Task: estimate the r2SCAN result for La2Pd6Au in P-3m1.
Answer: field gradient Vzz (Au) -20.7 ×10²¹ V/m², field gradient's asymmetry (Au) 0.00, quadrupole coupling size (Au) 274 MHz and highest NQR line (Au) 137 MHz

Q: What does r2SCAN give for Sc3AuAl3Sn2 in P-62m?
A: The field gradient Vzz (Au) is -8.54 ×10²¹ V/m² and the field gradient's asymmetry (Au) is 0.00.

Task: estimate the r²SCAN+U+rVV10 result for In2CrF4 in P2/m.
Answer: log moment slope with log volume 0.00 and hydrostatic bulk modulus 34.5 GPa

Q: What does r²SCAN with spin–orbit coupling give for CoMoBaP2 in I-4m2?
A: The orbital moments (spins along c, Co) is 0.043 μB.

Task: estimate the r²SCAN with spin–orbit coupling result for PbAg2GeS4 in Ama2 (remark: The undoped crystal's own electrons and holes change the coefficient by 10 μV/K or more up to 10¹⁸ per cm³ at 900 K, and the second set's often at heavier doping and lower temperature too. Those values hang on the gap, and on giving electrons and holes the same relaxation time. r2SCAN usually makes a gap too narrow).
Answer: undoped Seebeck coefficient (b, 600 K) 12 μV/K

Q: What does r2SCAN give for a Ni_i center in a-ZrO2 (mean value across sites, Fermi level pinned to the valence band edge, Ni reservoir: fcc metal) (remark: the same calculation in HSE06 failed its lab check; a learned potential made the glass)?
A: The formation energy (charge +4) is -3.70 eV.

Q: What does r2SCAN give for Co5Ni5Pt2 in C2/m?
A: The field gradient Vzz (Pt) is 5.61 ×10²¹ V/m² and the field gradient's asymmetry (Pt) is 0.08.

Q: What does r²SCAN+rVV10 give for Cd4BeSe5 in I-4?
A: The rms displacement along one axis at 0 K (Cd) is 0.047 Å, the rms displacement along one axis at 0 K (Be) is 0.071 Å and the rms displacement along one axis at 0 K (Se) is 0.044 Å.